We ran TASK on an O vacancy near the interface of amorphous Y2O3 on amorphous SiO2 (0.7 Å into the amorphous Y2O3 from interface 1, at a site bonded to 1 Si + 3 Y) (remark: one site in one model; a nearby site is lower; a lower state of another sort isn't counted; a lower structure may be missing; the same calculation in HSE06 missed its lab check) and found that its E_t − E_v (+2/+1), a-Y2O3 is 2.14 eV.